Calculated properties

Formula  Space group  Case  Functional  Remark  Result  measured
CaLa2TiO6  P21/c  +1.5% uniaxial strain along [010], other dimensions held  LDA  -  energy difference ΔE with respect to the unstrained lattice 2.156 meV per atom; σ (uniaxial, tension positive) 3.483 GPa  -
TaIrCoNi  Pmmm  -  SevenNet-l3i5 (machine-learned potential)  -  incompressibility 250 GPa  -
BiRuO₃  R3c  -  r²SCAN  -  density of states N(E) averaged over approximately EF ± 0.2 eV 0.639 states/eV per atom  -
cubic sodium niobium oxide  -  -  RPBE  -  calculated bandgap 1.64 eV  band gap = 3.29 eV (cubic perovskite)
MoReS4  -  sheet, +2% biaxial strain in its plane  LDA  without LO-TO splitting  highest phonon wavenumber at q = 0 (without LO–TO splitting) 423 cm^-1  -
Mn₃Co₆Ga₂Si  I4/mmm  (001) biaxial strain, ε∥ = +1%, ε⊥ = 0  GGA-PBEsol  doubtful  energy difference ΔE with respect to the unstrained lattice 3.253 meV per atom  -
BN (boron nitride)  -  2D slab, biaxially strained in plane by +0.8%  PW91  -  minimum optical phonon frequency ω_min at the Γ point (imaginary modes negative) 811.1 cm^-1  -
HfSe2  -  sheet  HSE03  -  calculated bandgap 1.15 eV  -
alpha-Ta2C  P-3m1  -2% biaxial strain in the (0001) plane  PW91  doubtful  avg. Fermi velocity vF 3.944 10⁵ m/s  -
Mg₂ZnO₃  P-6m2  biaxial ε∥ = +0.5%, (0001) plane  GGA-PBE  -  orientationally averaged effective hole mass (harmonic average) 1.775 mₑ; energy difference ΔE with respect to the unstrained lattice 0.332 meV per atom; average in-plane normal stress (+ tensile, − compressive) 1.081 GPa  -
HfSn3S2Se6  P3m1  -  SevenNet-l3i5+D3(BJ) (machine-learned potential)  -  C44 9.75 GPa; Hill-averaged Poisson ratio 0.277  -
TaWMo  P3m1  -  optB88-vdW  -  density of states N(E) averaged over approximately EF ± 0.2 eV 0.490 states/eV per atom; avg. Fermi velocity vF 7.134 10⁵ m/s  -
CoNiO₄  -  2D slab  GGA-PBEsol  -  magnetic moment per atom 0.17 Bohr magnetons per atom  -
Sc₆TeSe₅  P3m1  -  PBE+D3(BJ)  -  E_form -1.42 eV/atom  -
TaNb₂N₃  P-6m2  (0001) biaxial strain, ε∥ = +2.25%, ε⊥ = 0  GGA-PBEsol  -  mean nearest-neighbor separation 2.242 angstrom; shortest Ta–neighbor distance in the first coordination shell 2.241 angstrom; maximum distance from Ta to its first-shell neighbors 2.241 angstrom  -
SnGe₇S₈  Cm  -  rVV10  -  mass density 4.038 g/cm³; mean nearest-neighbor separation 2.491 angstrom; unit-cell edge length a 8.810 angstrom; unit-cell parameter b 7.545 angstrom; cell length c 10.93 angstrom; conventional unit cell angle β 90.00 degrees  -